Calculated properties

| compound | functional | remark | transition-state electronic energy relative to the separated reactants (singlet path) [kJ/mol] |
|---|---|---|---|
| the gas-phase ligand exchange Mo(CH2CHCH2)4 + Zn(C2H5)2 → Mo(CH2CHCH2)3(C2H5) + Zn(CH2CHCH2)(C2H5) | ωB97M-V on a saddle from the learned potential OrbMol-v2 | not checked against measurements; DFT didn't confirm this saddle | 112.2 |